{"compound": "GaAlSb2", "space_group": "Pm", "system": "+1.6% uniaxial strain along [010]", "method": "PBEsol", "elastic strain energy [meV atom⁻¹]": 1.753, "σ_uniaxial (tensile > 0) [GPa]": 1.230}
{"compound": "CdZnO₂ (cadmium zinc oxide)", "space_group": "P4̄m2, tetragonal", "system": "+3% [110]/[001] shear strain", "method": "WC", "elastic strain energy [meV atom⁻¹]": 1.289, "τ [GPa]": 1.107}
{"compound": "Al₄SbPAs₂", "space_group": "Pm, monoclinic", "system": "-3% biaxial (001) strain at constant perpendicular cell length", "method": "PET-OMat-S (machine-learned potential)", "elastic strain energy [meV atom⁻¹]": 23.04, "mean in-plane stress (negative in compression) [GPa]": -5.373}
{"compound": "BaSrIrO₄ (barium strontium iridium oxide)", "space_group": "I4mm, tetragonal", "system": "-2.4% biaxial strain parallel to (001)", "method": "MACE-MPA-0 (machine-learned potential)", "elastic strain energy [meV atom⁻¹]": 12.24, "mean in-plane stress (negative in compression) [GPa]": -5.793}